Computed values

| compound | case | method | remark | ΔE_ads (negative for stable adsorption) [eV] |
|---|---|---|---|---|
| HCOOH on CO-precovered Ru(10-15) (8.9 CO/nm²) | in-plane cell area 1.35 nm² | optB88-vdW//rev-vdW-DF2 | the same calculation in rev-vdW-DF2 missed its lab check on clean surfaces; the layer rearranges into a higher form than its reference, and a lower one may exist; the search may have missed a lower arrangement of the layer | -0.88 |